Relaxed structures from a DFT study of these cases:
- interstitial F in Nb4N3 (I4/mmm)
- a neutral N vacancy in Nb4N3 (I4/mmm); the lowest of the inequivalent N sites
- F trapped at a vacancy of N in Nb4N3 (I4/mmm); the lowest of the inequivalent N sites
- a neutral Nb vacancy in Nb4N3 (I4/mmm); the lowest of the inequivalent Nb sites
- F trapped at a vacancy of Nb in Nb4N3 (I4/mmm); the lowest of the inequivalent Nb sites
- F migration by the interstitial mechanism in Nb4N3 (I4/mmm); at rest F takes a site of N and pushes that atom out

They can include metastable forms, forms that only their symmetry keeps from distorting, and reference structures, such as a clean host or a free molecule. Many lattices were held, and may come from another functional. Learned potentials proposed many of the starting structures, and made any amorphous part.

A supercell (1 F, 48 N and 64 Nb atoms), relaxed in r2SCAN:
113
Lattice="0 8.8561 8.6763 -8.8561 0 8.6763 8.8561 0 8.6763" pbc="T T T"
Nb -0.003 0 2.277
Nb -2.214 0 4.333
Nb 2.214 0.001 4.337
Nb -0.001 2.214 4.337
N 2.213 2.215 4.337
Nb 4.429 0 6.399
Nb -0.004 4.432 6.397
N -2.215 0.01 6.497
N -4.427 2.21 6.508
N 0.003 2.211 6.508
Nb 2.216 2.212 6.546
N 2.217 4.425 6.508
N -2.216 4.459 6.542
N -0.03 6.643 6.544
Nb -2.213 2.216 6.599
N -4.435 0.007 8.675
Nb -2.213 0.003 8.675
N 0.009 0.007 8.675
Nb 6.643 0.25 8.676
Nb -4.413 2.22 8.675
Nb -0.014 2.22 8.675
Nb 4.443 2.207 8.675
Nb -2.213 4.176 8.675
N -4.409 4.446 8.675
N -0.018 4.446 8.675
Nb 2.208 4.442 8.675
N 4.421 4.419 8.675
F -2.214 6.642 8.675
Nb 0.252 6.641 8.677
N -0.018 8.837 8.675
N -6.639 0 10.843
N 2.207 0 10.843
Nb -6.64 2.212 10.805
N -4.427 2.211 10.843
Nb -2.213 2.217 10.752
N 0.003 2.21 10.843
Nb 2.216 2.213 10.805
N 4.429 2.22 10.843
Nb 6.644 2.209 10.752
N 2.217 4.426 10.843
N -2.215 4.459 10.807
N -0.031 6.643 10.809
Nb 2.212 6.641 10.752
N -2.217 0.011 10.854
Nb 4.432 4.436 10.921
N 6.639 4.415 10.854
N 4.418 6.643 10.854
Nb -4.428 4.432 10.953
Nb -0.003 4.431 10.953
Nb -2.214 6.639 11.1
Nb -2.214 0 13.018
Nb 2.213 0 13.014
Nb -4.429 2.215 13.013
N -2.215 2.215 13.014
Nb -0.001 2.214 13.014
N 2.213 2.215 13.013
Nb 4.427 2.215 13.013
N 6.641 2.215 13.013
Nb -6.642 4.429 13.013
Nb -2.215 4.43 13.009
Nb 2.214 4.429 13.014
Nb 6.641 4.43 13.018
Nb -4.428 6.642 13.009
Nb -0.002 6.643 13.009
N 2.213 6.643 13.014
Nb 4.428 6.642 13.018
N -2.215 6.644 13.204
Nb 6.646 6.641 14.927
Nb -0.004 0 15.074
Nb -4.423 4.437 15.106
Nb -0.008 4.437 15.107
Nb 4.428 4.431 15.074
Nb -4.423 8.851 15.107
Nb -0.008 8.851 15.107
N -4.427 2.221 15.184
N 0.003 2.221 15.184
Nb 2.216 2.212 15.222
N -2.215 4.414 15.173
N 2.207 4.425 15.184
N -4.439 6.644 15.173
N 0.013 6.644 15.173
N 4.462 6.644 15.218
N 6.641 8.823 15.22
N -6.639 8.855 15.184
N 2.208 8.855 15.184
Nb -2.213 2.208 15.275
Nb -6.644 6.64 15.275
Nb -2.213 6.64 15.334
Nb 2.219 6.641 15.275
Nb -0.014 2.207 17.352
Nb -2.213 4.424 17.352
N 0.009 4.419 17.352
Nb 2.221 4.442 17.352
Nb -4.431 6.641 17.352
Nb 0.004 6.641 17.352
Nb 4.179 6.641 17.35
Nb -6.648 8.841 17.351
Nb 2.221 8.841 17.352
N 4.448 8.837 17.352
Nb -2.211 6.641 19.369
Nb 2.22 6.641 19.428
N 0.002 2.22 19.519
N 2.207 4.426 19.519
N 0.014 6.643 19.53
N 4.461 6.643 19.483
N 6.641 8.823 19.485
Nb -0.01 4.436 19.596
Nb -0.01 8.85 19.597
Nb -4.424 8.851 19.596
Nb 4.428 8.855 19.629
N -2.216 6.643 21.499
Nb -0.002 6.643 21.694
N 2.213 6.643 21.69

A supercell (1 F, 48 N and 64 Nb atoms), relaxed in r2SCAN:
113
Lattice="0 8.8561 8.6763 -8.8561 0 8.6763 8.8561 0 8.6763" pbc="T T T"
Nb 0.021 0.011 2.283
Nb 2.239 0.001 4.342
N -2.21 2.205 4.333
Nb 0.004 2.216 4.339
Nb 0.042 0.002 6.428
Nb 4.425 0.2 6.375
Nb -0.025 4.427 6.392
N -2.186 0.027 6.506
N -4.426 2.139 6.5
N 0.004 2.217 6.51
N 2.201 4.404 6.514
Nb 2.222 2.168 6.58
Nb -2.214 2.256 6.604
Nb -6.651 0.002 8.67
N -4.432 0.007 8.679
Nb -2.217 0.021 8.667
N -0.008 0.003 8.686
Nb 6.634 0.081 8.672
Nb -4.408 2.234 8.686
Nb -0.015 2.223 8.678
Nb 4.448 2.19 8.685
Nb -2.222 4.347 8.671
N 0.002 4.425 8.677
Nb 2.206 4.424 8.67
N 4.424 4.417 8.679
Nb 0.066 6.64 8.717
N 0.001 8.854 8.677
Nb -2.212 2.215 10.75
Nb 6.644 2.205 10.749
N -2.224 0.003 10.831
Nb -6.652 2.201 10.781
N -4.431 2.23 10.842
N -0.006 2.213 10.844
Nb 2.205 2.22 10.781
N 4.426 2.2 10.842
N 8.849 2.218 10.844
N 2.213 4.429 10.841
N 6.632 4.419 10.831
Nb -2.295 6.631 10.804
Nb 2.204 6.639 10.788
N 2.214 8.849 10.841
Nb -4.446 0.03 10.924
Nb -0.005 0.002 10.939
N 2.223 0 10.863
Nb 4.456 0.005 10.91
N -6.633 4.421 10.863
Nb -4.4 4.427 10.911
N -2.184 4.422 10.852
Nb 4.41 4.399 10.925
N -0.04 6.645 10.862
N -2.184 8.848 10.852
Nb 0.02 4.422 10.959
N -4.511 6.644 10.953
Nb 4.406 6.638 12.85
Nb -2.249 0.006 12.997
Nb 2.204 -0.001 13.028
N -6.64 2.221 13.015
Nb -4.426 2.225 12.994
N -2.21 2.223 13.01
Nb 0.004 2.208 13.015
N 2.216 2.207 13.015
Nb 4.43 2.201 12.995
Nb -6.651 4.428 13.028
Nb -2.184 4.431 13.027
Nb 2.238 4.426 13.018
Nb 6.606 4.421 12.997
N -6.636 6.642 13.024
Nb -4.416 6.641 13.046
N -2.193 6.643 13.044
Nb 0.027 6.641 13.019
N 6.577 6.642 13.013
Nb -2.184 8.854 13.027
N 2.235 6.642 13.06
Nb 4.424 4.229 15.048
Nb -0.026 0.001 15.068
Nb 0.04 4.425 15.104
Nb -4.417 4.452 15.101
Nb -4.417 8.833 15.102
N 2.201 0.02 15.19
N 0.003 2.21 15.186
N -4.426 2.291 15.176
N -2.186 4.398 15.182
N 2.259 4.47 15.195
N 6.587 4.495 15.169
N -8.683 6.642 15.213
N -4.41 6.643 15.197
N -0.058 6.642 15.189
F 4.529 6.645 15.222
Nb 6.971 6.639 15.179
N 2.262 8.808 15.195
N 6.587 8.785 15.169
Nb -2.215 2.168 15.281
Nb 2.222 2.255 15.257
Nb -6.579 6.64 15.278
Nb -2.236 6.64 15.282
Nb 2.033 6.639 15.328
Nb -2.217 4.405 17.344
N 4.423 4.451 17.326
N 6.612 6.642 17.276
N 4.423 8.828 17.327
Nb -0.014 2.201 17.354
N -0.008 4.42 17.362
Nb 2.221 4.46 17.371
Nb -4.414 6.64 17.354
Nb -0.01 6.64 17.362
Nb 2.222 8.819 17.371
Nb 4.352 6.639 17.561
Nb 2.146 6.639 19.45
N -4.421 6.642 19.465
Nb -2.185 6.64 19.474
N -0.019 6.643 19.522
Nb -0.005 4.428 19.615
Nb 0.011 6.641 21.689

A supercell (1 F, 48 N and 64 Nb atoms), relaxed in r2SCAN:
113
Lattice="0 8.8561 8.6763 -8.8561 0 8.6763 8.8561 0 8.6763" pbc="T T T"
Nb -0.026 0.015 2.251
Nb -2.219 0.012 4.339
Nb 2.217 0.004 4.334
N -2.215 2.213 4.347
Nb 0 2.216 4.347
Nb -4.439 0.008 6.42
Nb 0.005 4.422 6.403
N 2.209 0.006 6.506
N -4.417 2.226 6.518
N 0.002 2.205 6.519
Nb 2.209 2.22 6.536
N 4.423 2.22 6.506
N 2.221 4.427 6.518
Nb -2.208 2.197 6.588
N -2.215 4.406 6.561
N 0.024 6.641 6.561
Nb -6.649 0.002 8.68
N -4.432 0.005 8.664
Nb 2.203 0.003 8.675
N 4.419 0.009 8.669
Nb 6.628 0.319 8.685
Nb -4.431 2.223 8.681
Nb -0.01 2.202 8.685
Nb 4.423 2.225 8.675
Nb -2.154 4.29 8.707
N 0.032 4.397 8.67
Nb 2.225 4.437 8.685
N -4.392 4.458 8.671
Nb 0.138 6.585 8.706
N -0.028 8.821 8.67
Nb -2.208 2.174 10.74
Nb 2.255 6.638 10.739
Nb -6.629 2.202 10.768
N -4.417 2.224 10.845
N 0.006 2.209 10.849
Nb 2.221 2.207 10.793
Nb 6.643 2.217 10.767
N -2.231 4.36 10.847
N 2.217 4.423 10.849
N -4.373 6.657 10.824
N 0.069 6.657 10.846
N -2.229 8.8 10.824
N 2.202 8.846 10.844
Nb -4.429 -0.001 10.909
N 2.205 0 10.853
Nb 4.422 0.005 10.938
N -8.85 2.225 10.855
N 4.429 2.222 10.853
N -6.655 4.423 10.855
Nb -0.011 4.437 10.932
Nb 4.441 4.428 10.917
N 6.647 4.423 10.869
Nb -4.445 4.452 10.928
Nb -2.123 6.551 10.943
Nb -2.216 0.008 13.019
Nb 2.207 0.003 13.025
N -6.645 2.216 12.992
Nb -4.434 2.211 13.01
N -2.215 2.209 12.991
Nb 0.001 2.211 13.013
N 2.212 2.216 13.017
Nb 4.424 2.22 13.026
Nb -6.644 4.427 13.022
Nb -2.226 4.426 13.005
Nb 2.217 4.427 13.013
Nb 6.638 4.433 13.044
N -6.643 6.642 13.024
Nb -4.441 6.648 13.015
N 2.218 6.642 12.991
Nb 4.421 6.643 13.02
Nb 0 6.655 13.003
N -2.222 6.648 13.072
Nb 6.69 6.595 15.017
Nb -0.023 0.007 15.082
Nb -4.423 4.431 15.089
Nb -0.011 4.439 15.087
Nb 4.421 4.447 15.082
Nb -0.003 8.849 15.088
Nb 4.432 8.852 15.07
Nb -2.213 2.208 15.246
N 0.01 2.227 15.182
Nb 2.233 2.198 15.241
N -2.215 4.414 15.179
N 2.201 4.419 15.182
N -4.421 6.647 15.177
N 0.013 6.642 15.179
Nb 2.217 6.641 15.247
N 4.474 6.651 15.223
N -6.658 8.847 15.193
N 6.633 8.81 15.223
N -2.22 8.851 15.177
Nb -6.622 6.637 15.265
Nb -2.202 6.631 15.271
N -4.418 4.43 17.342
N 0.007 4.422 17.342
Nb -4.414 6.636 17.348
F 6.301 6.986 17.319
Nb -2.208 8.843 17.348
N -0.002 8.846 17.342
Nb 0.003 2.215 17.352
Nb -2.206 4.433 17.355
Nb 2.215 4.426 17.353
Nb -0.007 6.634 17.356
Nb 4.11 6.657 17.361
Nb -2.213 6.642 19.381
Nb 2.211 6.642 19.443
N -4.415 6.641 19.531
N 0.005 6.635 19.545
N -2.214 8.844 19.53
Nb -0.005 4.431 19.595
Nb -0.001 8.841 19.594
N -2.219 6.646 21.564
Nb -0.008 6.646 21.721

A supercell (1 F, 47 N and 64 Nb atoms), relaxed in r2SCAN:
112
Lattice="0 8.8561 8.6763 -8.8561 0 8.6763 8.8561 0 8.6763" pbc="T T T"
N -2.182 0.001 2.145
N 2.184 0 2.145
N 0 2.184 2.145
Nb 0.001 0 2.476
Nb -2.222 -0.001 4.34
Nb 2.223 -0.001 4.34
Nb 0.001 2.223 4.34
Nb 0.002 4.439 6.412
N -2.219 0.003 6.507
N 2.223 0.003 6.506
N 0 2.219 6.507
Nb -2.208 2.212 6.578
Nb 2.209 2.211 6.577
Nb -6.468 0 8.675
N -4.395 0.001 8.675
Nb -2.209 0.001 8.675
N 0 0.002 8.676
Nb 2.21 0 8.675
N 4.397 0.001 8.675
Nb 6.471 0.001 8.675
Nb -4.402 2.238 8.675
Nb 0.001 2.211 8.675
Nb 4.404 2.238 8.675
Nb -2.237 4.404 8.675
N 0.001 4.397 8.675
Nb 2.238 4.404 8.675
Nb 0.001 6.47 8.675
Nb -6.646 2.211 10.726
Nb 6.647 2.211 10.726
Nb -2.21 6.647 10.726
Nb 2.21 6.647 10.725
N -2.22 0.001 10.843
N 2.222 0.001 10.843
N -4.426 2.216 10.847
Nb -2.208 2.209 10.773
N 0 2.221 10.843
Nb 2.209 2.209 10.774
N 4.427 2.216 10.847
N -6.638 4.431 10.847
N -2.215 4.427 10.847
N 2.218 4.427 10.847
N 6.641 4.431 10.847
N -4.43 6.639 10.847
N 4.431 6.639 10.847
N 0.001 6.674 10.821
Nb -4.44 0 10.938
Nb 0.001 0 10.941
Nb 4.442 0 10.938
Nb -4.426 4.427 10.931
Nb 0.001 4.442 10.938
Nb 4.429 4.428 10.931
Nb -2.222 0 13.009
Nb 2.225 0 13.009
N -6.639 2.215 12.997
Nb -4.427 2.233 13.013
N -2.215 2.216 13.029
Nb 0.001 2.224 13.009
N 2.218 2.216 13.03
Nb 4.43 2.234 13.013
N 6.641 2.215 12.998
Nb -6.622 4.427 13.013
Nb -2.233 4.428 13.013
Nb 2.235 4.428 13.013
Nb 6.624 4.428 13.013
N -6.639 6.639 13.03
Nb -4.427 6.622 13.013
N -2.215 6.639 12.997
Nb 0.001 6.634 13.016
N 2.218 6.639 12.997
Nb 4.429 6.622 13.013
N 6.641 6.639 13.029
Nb -4.427 4.426 15.096
Nb 0.001 4.413 15.089
Nb 4.43 4.426 15.096
Nb -4.44 8.855 15.088
Nb 0.002 8.854 15.087
Nb 4.443 8.855 15.089
N -2.181 0.002 15.206
N 2.184 0.002 15.205
N -4.429 2.215 15.179
N 0.001 2.181 15.206
N 4.43 2.215 15.179
N -6.638 4.428 15.179
N -2.215 4.432 15.179
N 2.218 4.433 15.18
N 6.641 4.429 15.179
N -4.425 6.638 15.18
N 0 6.633 15.183
N 4.426 6.638 15.18
Nb -2.209 2.212 15.301
Nb 2.21 2.212 15.301
Nb -6.645 6.648 15.302
Nb 6.646 6.648 15.301
Nb -2.208 6.651 15.253
Nb 2.208 6.651 15.253
F 0.001 0.001 17.345
Nb 0 2.387 17.351
N -4.427 4.429 17.352
N 4.428 4.429 17.351
Nb -2.236 4.453 17.351
N 0.001 4.462 17.352
Nb 2.238 4.454 17.351
Nb -4.402 6.619 17.352
Nb 0.001 6.648 17.351
Nb 4.404 6.62 17.352
Nb -2.208 6.648 19.45
Nb 2.208 6.649 19.45
N 0 6.635 19.519
Nb 0.001 4.415 19.614
Nb 0.001 6.632 21.685
Nb 0.001 8.855 23.545
N 0.001 6.672 23.881

A supercell (1 F, 47 N and 64 Nb atoms), relaxed in r2SCAN:
112
Lattice="0 8.8561 8.6763 -8.8561 0 8.6763 8.8561 0 8.6763" pbc="T T T"
N 0 0.024 0.032
N -2.175 0.038 2.17
N 2.173 0.04 2.17
F 0.001 2.213 2.17
Nb -2.185 0.003 4.346
Nb 2.184 0.003 4.346
Nb -0.001 2.214 4.503
Nb -4.428 0 6.416
Nb 4.426 0 6.416
Nb -0.001 4.453 6.426
N -2.217 4.427 6.518
N 2.214 4.427 6.519
N 0 6.651 6.517
Nb -2.227 2.212 6.561
N -0.001 2.216 6.573
Nb 2.226 2.212 6.561
Nb -6.644 0.029 8.67
Nb 6.644 0.029 8.67
Nb -4.42 2.213 8.653
Nb -0.001 2.213 8.684
Nb 4.42 2.213 8.654
N -4.422 4.428 8.672
Nb -2.211 4.447 8.687
N 0 4.432 8.677
Nb 2.211 4.447 8.687
N 4.421 4.428 8.672
Nb 0 6.652 8.678
Nb -6.448 2.213 10.724
Nb 6.45 2.213 10.72
N -4.356 2.215 10.83
Nb -2.183 2.213 10.76
N 0.001 2.215 10.846
Nb 2.184 2.213 10.761
N 4.358 2.215 10.83
N -6.683 4.386 10.846
N -2.234 4.446 10.846
N 2.233 4.447 10.846
N 6.682 4.387 10.846
N -4.428 6.643 10.846
N 4.428 6.643 10.846
Nb -2.218 6.676 10.756
Nb 2.218 6.676 10.756
Nb -0.001 0.031 10.932
Nb -4.464 4.433 10.937
Nb 0 4.399 10.932
Nb 4.463 4.433 10.937
N 0 6.571 10.862
Nb -0.001 8.664 10.97
Nb -2.234 0.004 13.004
Nb 2.233 0.003 13.005
N -6.669 2.215 12.984
Nb -4.44 2.214 13.014
N -2.22 2.215 13.016
Nb -0.001 2.214 13.008
N 2.219 2.215 13.016
Nb 4.439 2.214 13.014
N 6.667 2.215 12.983
Nb -6.672 4.426 13.022
Nb -2.234 4.426 13.005
Nb 2.233 4.426 13.005
Nb 6.67 4.426 13.022
N -6.642 6.649 13.02
Nb -4.429 6.642 13.018
N -2.216 6.636 13.02
Nb -0.001 6.634 13.039
N 2.215 6.636 13.02
Nb 4.427 6.641 13.018
N 6.64 6.649 13.02
N 0 2.215 15.119
Nb -4.43 4.431 15.092
Nb -0.001 4.442 15.132
Nb 4.427 4.431 15.092
Nb -0.001 8.834 15.102
N -4.437 2.216 15.175
N 4.435 2.215 15.175
N -2.217 4.428 15.173
N 2.214 4.428 15.174
N -4.428 6.643 15.184
N 0 6.636 15.194
N 4.428 6.644 15.184
N -2.217 8.853 15.195
N 2.215 8.852 15.195
Nb -2.238 2.212 15.266
Nb 2.237 2.212 15.266
Nb -6.641 6.641 15.277
Nb -2.215 6.64 15.277
Nb 2.215 6.639 15.277
Nb 6.641 6.641 15.276
Nb -0.004 2.213 17.189
Nb -2.212 4.399 17.346
Nb 2.211 4.398 17.346
N -4.422 8.854 17.349
N 4.421 8.853 17.349
N 0 4.401 17.385
Nb -4.429 6.641 17.351
Nb 0 6.63 17.354
Nb 4.427 6.641 17.351
Nb -2.211 8.837 17.364
N 0 8.85 17.353
Nb 2.211 8.836 17.364
Nb -2.218 6.606 19.433
Nb 2.218 6.606 19.433
N 0 6.714 19.538
N -2.234 8.836 19.522
N 2.233 8.836 19.522
Nb -0.001 4.621 19.645
Nb -4.464 8.853 19.613
Nb 4.462 8.853 19.613
Nb -0.001 6.65 21.715
Nb -0.001 8.845 23.807
N -2.217 8.853 23.849
N 2.214 8.853 23.85

A supercell (1 F, 48 N and 63 Nb atoms), relaxed in r2SCAN:
112
Lattice="0 8.8561 8.6763 -8.8561 0 8.6763 8.8561 0 8.6763" pbc="T T T"
Nb -0.001 0.019 2.241
N 0.001 2.256 2.238
Nb -2.192 0.011 4.341
Nb 2.192 0.01 4.341
Nb -0.001 2 4.413
Nb -4.429 0.001 6.456
N -2.211 0.015 6.511
N 2.211 0.015 6.51
Nb 4.428 0.001 6.455
N -4.412 2.218 6.511
N 0 2.205 6.521
N 4.413 2.218 6.511
N -2.224 4.428 6.521
N 2.225 4.428 6.52
N 0.001 6.653 6.52
Nb -2.174 2.254 6.578
Nb 2.174 2.254 6.578
Nb 0 2.263 8.627
Nb -2.165 4.428 8.627
Nb 2.166 4.428 8.627
Nb 0.001 6.593 8.627
Nb -6.649 0.012 8.68
N -4.428 0 8.663
N 0 0.007 8.658
N 4.429 0 8.663
Nb 6.649 0.013 8.68
Nb -4.44 2.221 8.68
Nb 4.441 2.221 8.68
N 0.001 4.428 8.746
Nb -6.65 2.223 10.714
Nb -2.205 2.221 10.748
Nb 2.207 2.221 10.748
Nb 6.652 2.223 10.713
Nb -2.205 6.633 10.748
Nb 2.207 6.633 10.748
N 0.001 2.205 10.805
N -2.226 4.427 10.805
N 2.225 4.427 10.805
N 0.001 6.655 10.805
Nb -4.429 0.002 10.869
N -2.217 0.002 10.853
N 2.215 0.002 10.853
Nb 4.427 0.002 10.869
N -4.425 2.214 10.853
N 4.427 2.214 10.853
N -6.684 4.428 10.913
Nb -4.447 4.429 10.918
Nb 4.446 4.429 10.917
N 6.683 4.428 10.914
N -4.425 6.645 10.853
N 4.427 6.645 10.853
N -2.216 8.853 10.853
N 2.215 8.853 10.853
Nb 0 4.43 10.967
N -6.661 2.233 13.002
Nb -4.438 2.236 13.017
N -2.222 2.207 12.993
Nb 0 2.223 12.996
N 2.222 2.207 12.993
Nb 4.438 2.236 13.017
N 6.66 2.233 13.002
Nb -2.205 4.429 12.996
Nb 2.206 4.429 12.996
Nb -4.438 6.621 13.017
Nb 0 6.634 12.996
Nb 4.438 6.621 13.017
N -2.223 6.651 12.993
N 2.222 6.651 12.993
Nb -6.427 4.429 13.089
Nb 6.427 4.429 13.09
Nb 0 4.429 15.001
Nb 0 0.041 15.075
Nb -4.388 4.429 15.075
Nb 4.388 4.429 15.075
Nb 0 8.817 15.075
Nb -2.218 2.209 15.236
N 0 2.238 15.186
Nb 2.219 2.209 15.236
N -2.191 4.428 15.186
N 2.191 4.428 15.186
N -4.443 6.64 15.187
Nb -2.218 6.647 15.236
N 0.001 6.62 15.186
Nb 2.219 6.647 15.236
N 4.444 6.64 15.187
N -6.646 8.841 15.187
N 6.645 8.84 15.187
Nb -6.682 6.602 15.254
Nb 6.683 6.602 15.254
N 0.001 4.428 17.161
N -4.435 4.428 17.334
N 4.436 4.428 17.334
Nb 0 2.218 17.359
Nb -2.209 4.428 17.359
Nb 2.21 4.428 17.359
Nb -4.416 6.636 17.356
Nb 0.001 6.638 17.359
Nb 4.416 6.635 17.356
Nb -2.207 8.844 17.356
Nb 2.208 8.844 17.356
Nb -0.001 4.427 19.283
Nb -2.204 6.632 19.389
Nb 2.206 6.633 19.389
N 0.001 6.602 19.589
Nb -0.001 8.84 19.593
F 0 4.429 21.685
N -2.196 6.624 21.678
N 2.196 6.625 21.678
Nb -2.192 8.847 21.693
Nb 2.192 8.847 21.693
Nb 0 6.859 21.765
N 0 8.849 26.01
